Calculated properties

| formula | system | method | remark | lower bound for the base-10 logarithm of the ratio of uptake rates on clean, unterminated Si versus HfO2 at 400 °C | lower bound for the base-10 logarithm of the ratio of uptake rates on clean, unterminated Si versus HfO2 at 500 °C | lower bound for the base-10 logarithm of the ratio of uptake rates on clean, unterminated Si versus HfO2 at 600 °C | upper limit of the log10 uptake rate ratio, bare Si vs. HfO2, at 400 °C | upper limit of the log10 uptake rate ratio, bare Si vs. HfO2, at 500 °C | upper limit of the log10 uptake rate ratio, bare Si vs. HfO2, at 600 °C |
|---|---|---|---|---|---|---|---|---|---|
| bare Si(100), with buckled dimers (p(2×2)) versus amorphous HfO2 with 6.7 OH per nm² | initial uptake of Ge2H6 with no inhibitor, precursor at 10 Pa | transition-state theory on HSE06-D3(BJ)//r2SCAN+rVV10 (no better than guessing on published processes) | r2SCAN+rVV10 missed its lab check on sticking probabilities; first steps on ideal surfaces, not a film's selectivity; one patch of a glass that a learned potential made; the limits are for a further step that takes 1 s or no time; this approach missed its lab check on selectivity; uptake on HfO2 is rough | 3.5 | 3.4 | 2.5 | 6.8 | 6.4 | 5.3 |